Within LDA, an InAlBP3(11-20) slab in P3m1, No. 156 (5.6 Å slab) is found to have an ionization energy of 5.07 eV.
A (010)-oriented surface of yttrium zirconate (Y2Zr2O7) in C2/m, No. 12 (9.4 Å slab) was studied in HSE06, where its ionization energy equals 6.80 eV.
Within HISS+SOC, a Lu2ZrO5(001) slab in Cmcm, No. 63 (5.4 Å slab) is found to have an ionization energy of 5.74 eV.
Within LDA, a two-dimensional structure of Ge4SSe2Te in Pm, No. 6 (1-layer) is found to have an ionization energy of 4.87 eV.
Within HSE06, a LaSbP2(010) slab in Cm, No. 8 (7.9 Å slab) is found to have an ionization energy of 4.71 eV.
Within r2SCAN, a Cd2Zn3S2Te3(11-20) slab in R3m, No. 160 (6.3 Å slab) is found to have an ionization energy of 5.68 eV.
Within r2SCAN-L, a sheet of WSeTe in Pmmn (1 layer) is found to have an ionization energy of 4.89 eV.
Within LDA, a SrBeAsH(11-20) slab in P3m1, No. 156 (7.9 Å slab) is found to have an ionization energy of 4.37 eV.
Within HSE06, a (110)-oriented surface of potassium hexabromoosmate(IV) (K2OsBr6) in C2/m, No. 12 (11.7 Å slab) is found to have an ionization energy of 6.20 eV.
Within PBEsol+D3(BJ), a two-dimensional structure of Bi2Sb4S3Te6 in Cm, No. 8 (1-layer) is found to have an ionization energy of 5.04 eV.
Within r2SCAN, a TlInF3(100) slab in I4/mmm, No. 139 (6.5 Å slab) is found to have an ionization energy of 5.47 eV.
Within PBEsol, a BaCdO2(001) slab in Pnma, No. 62 (11.9 Å slab) is found to have an ionization energy of 5.36 eV.
Within HSE06, a two-dimensional structure of lead(II) iodide (PbI2) in P3m1, No. 156 (3-layer stack) is found to have an ionization energy of 6.73 eV.
Within optB88-vdW, the (11-20) surface of ZnSe in R3m (8.0 Å film) is found to have an ionization energy of 5.92 eV. Measurements on ZnSe (F-43m) find an ionisation energy of 6.7 eV (approximate).
Within MS-B86bl, a Rb2AgRhCl6(110) slab in Fm-3m, No. 225 (10.5 Å slab) is found to have an ionization energy of 5.98 eV.
The (010) surface of MgHgS2 in Pna21 (8.1 Å film) was studied in r2SCAN, where its ionization energy equals 6.41 eV.
Within MS2, a two-dimensional structure of Nb2Mo2O11 in R-3m, No. 166 (1-layer) is found to have an ionization energy of 8.88 eV.
Within WC, a two-dimensional structure of Hf3ZrS8 is found to have an ionization energy of 6.38 eV.
a CaPtAs(110) slab in Pmc21, No. 26 (3.9 Å slab) was studied in LDA, where its ionization energy equals 3.04 eV.
Within HISS, an orthorhombic yttrium indium oxide(100) slab (5.8 Å slab) is found to have an ionization energy of 7.16 eV.
A two-dimensional structure of Te2Se in P63mc, No. 186 (1-layer) was studied in HISS+SOC (remark: doubtful), where its ionization energy equals 6.11 eV.
Within PBEsol, a (001)-oriented surface of rubidium permanganate (RbMnO4) in Pnma, No. 62 (3.8 Å slab) is found to have an ionization energy of 7.34 eV.
Within MS-PBEl, a BaSrCdAs2(100) slab in Cmc21, No. 36 (9.0 Å slab) is found to have an ionization energy of 3.52 eV.
Within HISS, a GaB4As5(100) slab in Imm2, No. 44 (6.9 Å slab) is found to have an ionization energy of 5.93 eV.